A Ga atom (bonded to 4 O; to 5 O without the defect; 2.80 Å from the defect) at interstitial H (charge -1; as a hydroxyl; nearest metals Ga at 2.4 Å, Zn at 2.7 Å, Ga at 2.8 Å, Ga at 3.0 Å and Ga at 3.0 Å) in amorphous Ga-Zn-O with Ga:Zn = 2:1 was studied in r²SCAN (remark: such values missed their lab check; a learned potential made the glass; metals trap two of the electrons), where its C_Q(⁷¹Ga) equals -18.0 MHz and its quadrupolar asymmetry parameter ηQ equals 0.84.

A Ga atom (bonded to 5 O; 3.98 Å from the defect) at an O vacancy (charge +2; the missing O was bonded to 1 In, 1 Ga and 1 Zn; nearest metals Zn at 2.3 Å, In at 2.4 Å, Ga at 2.6 Å, In at 3.0 Å and In at 3.2 Å) in amorphous In-Ga-Zn oxide (In:Ga:Zn = 2:3:1) was studied in LAK on r²SCAN geometries (remark: such values missed their lab check; a learned potential made the glass; includes a lasting rearrangement of the glass), where its C_Q(⁷¹Ga) equals 9.2 MHz.

Within r²SCAN, a Ga atom (with a share of the trapped electrons; neighbours O at 1.86, 1.88 and 1.95 Å; nearest metal Ga at 2.60 Å; 1.54 Å from the defect) at an O vacancy (charge 0; the missing O was bonded to 1 In and 2 Ga; nearest metals Ga at 1.5 Å, Ga at 1.7 Å, In at 2.7 Å, Ga at 3.3 Å and Zn at 3.6 Å) in a-In–Ga–Zn–O with cation ratio In:Ga:Zn = 3:2:1 (remark: such values missed their lab check; a learned potential made the glass; the sign means little, as η is near 1) is found to have a C_Q(⁷¹Ga) of 19.0 MHz and a quadrupolar asymmetry parameter ηQ of 0.86.

Within r²SCAN, a Ga atom (with a share of the trapped electrons; neighbours O at 1.91, 1.94, 2.09 and 2.25 Å; nearest metal Ga at 2.65 Å; 1.48 Å from the defect) at an O vacancy (charge 0; the missing O was bonded to 3 Ga; nearest metals Ga at 1.5 Å, Ga at 1.6 Å, Ga at 2.1 Å, Ga at 3.3 Å and Ga at 3.4 Å) in amorphous In-Ga oxide (In:Ga = 1:5) (remark: such values missed their lab check; a learned potential made the glass; the sign means little, as η is near 1) is found to have a C_Q(⁷¹Ga) of -14.2 MHz and a quadrupolar asymmetry parameter ηQ of 0.95.